Simulation summary

| formula | space group | system | theory | remark | result |
|---|---|---|---|---|---|
| ZrClBr2 | Cmcm | - | LDA | - | density of states within about 0.4 eV of the Fermi level 0.740 states/eV per atom |
| (010)-oriented BaHOBr surface | Pnma, No. 62 | slab thickness = 8.6 Å | HLE17 | - | electron affinity 2.06 eV |
| ReMo3Se8 | Imm2, No. 44 | arsenic incorporated on the selenium sublattice (AsSe) (site 4 of 4), 1/16 substitution | r2SCAN | doubtful: it includes the strain energy of another functional's geometry | substitution energy 0.04 eV |
| (11-20)-oriented MoN2 surface | P-6m2, No. 187 | slab thickness = 8.7 Å | r²SCAN+SOC | - | work function 3.23 eV |
| (001)-oriented SnGa2CdO6 surface | C2/c, No. 15 | slab thickness = 11.1 Å | HSE06 | - | mean distance to the nearest neighbour 1.868 Å; distance between the film's outermost nuclei 10.33 Å; shortest distance between two atoms 1.714 Å |
| SnLa3O3 | C2/m, No. 12 | indium incorporated on the tin sublattice (InSn), 1/4 substitution | r2SCAN | - | lattice constant a 14.62 Å; lattice constant b 4.012 Å; lattice constant c 12.63 Å; mean distance from the doped site to its 21 nearest neighbours 3.879 Å; change in volume per atom -0.158 % |
| HfSnS2Te2 | Imma | neutral Sn-on-Te antisite, 24-atom cell | PBEsol | - | density of states within about 0.4 eV of the Fermi level 0.307 states/eV per atom |
| (001)-oriented CuBaAs surface | P2_13, No. 198 | slab thickness = 13.2 Å | PBEsol | - | electron affinity 2.21 eV |
| In8As7Sb | R3 | Se substituting for As (site 2 of 3), 1 in 14 | r2SCAN | - | substitution energy -0.18 eV |
| Mn2MgP2O8F2 | P1, No. 1 | - | PBEsol | - | theoretical widest gap near the Fermi level 0.689 eV; theoretical gap between filled and empty levels 0.689 eV |
| Zn8SSe7 | P1, No. 1 | neutral vacancy on the zinc sublattice (VZn) (site 4 of 6), 32 atoms/cell | LDA | doubtful: the moment doesn't fit the electron count, so bands are partly filled on this k-mesh | net spin moment of the cell 0.647 μB; largest spin moment on one atom 0.177 μB |
| (110)-oriented Al3AgY4 surface | P4/mmm, No. 123 | slab thickness = 12.6 Å | EV93 | - | density of states within about 0.2 eV of the Fermi level 0.698 states/eV per atom |